Computed values

With HSE06-D3(BJ)//r2SCAN+rVV10, we obtain for the reaction AsHC(CH3)3* → AsH2* + CH2C(CH3)2(g) (β-hydride elimination; the group's β H atom goes to the As atom that bore the alkyl) at the two atoms of one dimer (Ge-AsHC(CH3)3 and Ge-H) on otherwise H-terminated 1 ML Ge on Si(001)-(2×1) (2.36 nm² cell) (remark: not checked against measurements; a lower path may exist; a structure isn't fully relaxed) a reaction barrier of 2.42 eV and a reverse reaction barrier relative to the adsorbed product state of 1.42 eV.
With RPBE, we obtain for Pd on Mo's site in alpha-MoSi2 (space group I4/mmm) (remark: not checked against measurements) a lowest eigenvalue of the elastic dipole tensor (positive for lattice expansion) of 1.8 eV, a median of the three elastic dipole tensor eigenvalues (positive when the crystal tends to expand) of 4.3 eV and a largest principal value of the elastic dipole tensor (positive for lattice expansion) of 4.3 eV.
Calculations on gaseous WHCl⁺ (quartet, cation of: chlorohydridotungsten) with ωB97X-D3(BJ) yield an ω_harm (mode 1 of 3, numbered by increasing wavenumber) of 445 cm⁻¹, an ω_harm (mode 2 of 3, numbered by increasing wavenumber) of 496 cm⁻¹ and an ω_harm (mode 3 of 3, numbered by increasing wavenumber) of 2105 cm⁻¹.
Calculations on the reaction Hf(MeCp)2Me2 → Hf(MeCp)2Me* + Me* (Hf(MeCp)2Me2 = dimethylbis(methylcyclopentadienyl)hafnium) on hydroxylated monoclinic ZrO2(-111), with 4.5 bridging OH per nm² (1.33 nm² cell, gas at 10 Pa) with transition-state theory on HSE06-D3(BJ)//r2SCAN+rVV10 (remark: r2SCAN+rVV10 missed its lab check on sticking probabilities; with estimated vibrations) yield a log k (base 10, k in s⁻¹) for the surface reaction from the adsorbed state at 250 °C of 6.6.
With DFT-r2SCAN, we obtain for Al on Zn's site in wurtzite ZnO (space group P63mc) (charge +1) an off-centre shift of aluminum relative to the lattice site of 0.00 Å.
Calculations on atomic O adsorbed on bare zinc-blende ZnS(110) (coverage 0.82 per nm²) with rev-vdW-DF2//r2SCAN+rVV10 (remark: the same calculation in r2SCAN+rVV10 missed its lab check; a bond of the surface opens) yield an electronic adsorption energy ΔE_ads, exothermic negative of -3.32 eV and an adsorption energy using one-half the total energy of free O2 as the zero of -0.24 eV.
With HSE06 on r2SCAN geometries, we obtain for an O atom (bonded to 2 In and 2 Zn; 3.70 Å from the defect) at interstitial H (charge -1; as a hydroxyl; nearest metals Zn at 2.3 Å, Zn at 2.5 Å, In at 2.7 Å, In at 2.9 Å and In at 2.9 Å) in In-Zn-O in the amorphous phase (In:Zn at. ratio 2:1) (remark: such values missed their lab check; a learned potential made the glass; it may ionize in a larger cell; metals trap two of the electrons, and in HSE06 such forms are almost never as stable as charge +1; includes a lasting rearrangement of the glass) an oxygen-17 quadrupolar coupling C_Q of 2.04 MHz.
With rev-vdW-DF2 on r2SCAN+rVV10 geometries, we obtain for the reaction Si-H + H2O → Si-OH + H2 of one molecule with one Si-H bond in a-SiN:H with 20 at.% H (Si44N62H26 model) (at one 1.49 Å bond picked for a low transition state, with the attacked Si bonded to 1 H and 3 N, and the leaving H to 1 Si) (remark: not checked against measurements; the glass is a bond-switching model) an energy of the molecular precursor state relative to the gas-phase molecule plus the empty glass of 0.23 eV.
Calculations on the gas-phase dissociative electron attachment e⁻ + Zr(NH2)(NMe2) → Zr(NH2)⁻ + NMe2 with PBE0-D3(BJ)//ωB97X-D3(BJ) (remark: not checked against measurements; a ground state's spin is unsure) yield a thermodynamic threshold (T = 0 K) of 3.25 eV.
Calculations on gaseous AlBr3(PMe3) with PBE0-D3(BJ) yield a total dipole moment of 7.49 D, a highest occupied molecular orbital eigenvalue, ε_HOMO of -7.68 eV, a calculated frontier orbital energy gap of 7.02 eV, a zero point energy of 310.7 kJ mol⁻¹, a S⦵(298 K) of 498 J/(mol K) and a strongest infrared absorption peak, harmonic wavenumber of 448 cm⁻¹.
With r2SCAN-D4/SMD//B3LYP-D4 with no outer waters and a literature proton hydration energy, we obtain for the aqueous half-reaction [MoCl3(OH)(H2O)2] + e⁻ ⇌ [MoCl3(OH)(H2O)2]⁻ (remark: the same calculation in ωB97M-V/SMD missed its lab check; the method's mean absolute error on like measurements is 0.26 V) an E°_red (vs. SHE) of -0.22 V.
Calculations on the gas-phase dissociative electron attachment e⁻ + Hf(NMe2)(OH)3 → Hf(OH)3⁻ + NMe2 with ωB97M-V//ωB97X-D3(BJ) (remark: not checked against measurements) yield a thermodynamic threshold (T = 0 K) of 3.53 eV.
Calculations on the F_N–Va_Ga center in wurtzite GaN (net spin 2 μB at charge +1 and 1 μB at charge 0) with DD-r2SCAN (remark: the spin is unsure; other motions may carry the capture; the carrier moves to other atoms on the way, and a lower barrier may exist; such barriers missed their lab check, and real ones can be far lower) yield a Marcus barrier for hole capture in charge state 0 of 0.26 eV.
Calculations on Ti(CH3)Cl(ads) → TiCl(ads) + CH3(ads) on C54-phase TiSi2(111) with Si termination with r2SCAN+rVV10//rev-vdW-DF2 (remark: the same calculation in rev-vdW-DF2 missed its lab check) yield a forward activation barrier from the adsorbed reactant of 0.10 eV.
With PBE0-D3(BJ)/SMD//B3LYP-D4 with 12 explicit outer waters, we obtain for the aqueous equilibrium [MoF5(H2O)]²⁻ + F⁻ ⇌ [MoF6]³⁻ + H2O (remark: the same calculation in ωB97M-V/SMD missed its lab check; the method's mean absolute error on like measurements is 2.2 log units) a log10 of the association constant at 25 °C of -1.9.
With ωB97X-D3(BJ), we obtain for gaseous AlMe2(OAc)⁻ (doublet, anion of: (acetato)dimethylaluminium) (remark: the ion is at best metastable) a zero-point energy of 3.289 eV.
With HSE06 on r2SCAN geometries, we obtain for an ordered alloy with Ga on 1 of 2 Al sites in AlN (space group P63mc) (wurtzite structure, neutral AlGaN2 cell of symmetry P3m1, Ga fills whole (0001) planes, in shear on (10-10) along [-12-10], other stresses relaxed) (remark: not checked against measurements; earlier instabilities weren't tested) a theoretical shear strength estimated at the r2SCAN peak-stress strain of 20.4 GPa.
Calculations on the reaction O-[C4H12NSi]* + Ru(acac)3 → O-Ru(acac)2* + [C4H12NSi]acac (Ru(acac)3 = tris(acetylacetonato)ruthenium) at a full inhibitor layer of bis(dimethylamino)dimethylsilane (bound by SiMe2(NMe2)2 + H* → SiC4H12N* + C2H7N; 2.1 per nm²) on a-SiO2 (4.1 OH/nm²) (1.45 nm² cell) with optB88-vdW//r2SCAN+rVV10 (remark: not checked against measurements; a higher saddle may lie on the way; crowded by its periodic images; one patch of a glass that a learned potential made; the slab has a lower form) yield an ETS − EIS, with the adsorbed state as initial state (IS) of 3.69 eV.
With HSE06 on r2SCAN geometries, we obtain for an In atom (bonded to 5 O; 3.77 Å from the defect) at an O vacancy (charge 0; the missing O was bonded to 2 In and 1 Ga; nearest metals In at 1.7 Å, In at 2.3 Å, Ga at 2.4 Å, Ga at 3.1 Å and Zn at 3.5 Å) in a-In–Ga–Zn–O with cation ratio In:Ga:Zn = 3:1:2 (remark: such values missed their lab check, which had only other elements; a learned potential made the glass; it may ionize in a larger cell) a ¹¹⁵In quadrupolar coupling constant C_Q of -340 MHz.
With PBEsol ΔSCF on r2SCAN+rVV10 geometries, we obtain for a C atom (in C7H9Ru; bonded to H, 2 C and Ru; one of 4 alike) of the adsorbed product of the step O-H* + Ru(EtCp)2 → O-Ru(EtCp)* + EtCpH on hydroxylated monoclinic HfO2(-111), with 2.3 terminal OH and 2.3 bridging OH per nm² (coverage 0.76 per nm²) (remark: its lab check passed, but had no case like this; the product may have lower forms) an EB(C 1s) (adsorbate-free surface E_vac = 0, calibrated to one experimental line) of 289.82 eV.
Calculations on the gas-phase dissociation Ge(CH2Ph)Cl3 → Ge(CH2Ph)Cl2 + Cl with B2GP-PLYP-D3(BJ)//ωB97X-D3(BJ) (remark: not checked against measurements) yield a 0 K bond dissociation energy of 3.96 eV.
With RPBE//rev-vdW-DF2, we obtain for Cp adsorbed on Rh(211) (remark: the same calculation in rev-vdW-DF2 missed its lab check) a ΔEf [CH4(g)/H2(g) reference] of 5.26 eV.
Calculations on the Si vacancy on Si-terminated A15 Mo3Si(110) (ideal cut, lowest-energy termination) with DFT-PBEsol (remark: not checked against measurements) yield an E_f^eff at 300 °C (relative to stoichiometric bulk) of 1.70 eV.
With LDA on r2SCAN+rVV10 geometries, we obtain for a wurtzite GaN(0001) film sandwiched between two W(110) electrodes under short-circuit boundary conditions (8 cation planes thick, bcc W strained to fit the film, single domain) (remark: not checked against measurements; an interface reacted; a band edge is near the Fermi level in r2SCAN+rVV10, so carriers may spill into the film) a normal component of the electric field within the film (negative if directed against the polarisation) of 5.2 MV/cm.